compound & system & functional & remark & magnitude of the vacuum potential step across the slab [eV] \\
\hline
vacuum-separated HfO$_2$ (101) slab containing 8 cation layers and constructed from the monoclinic structure (space group P21/c) & surface loading of 3 H$_2$O for every 41 Å² of each face & PBEsol on r2SCAN+rVV10 geometries & not checked against measurements; sensitive to the arrangement of H & 0.00 \\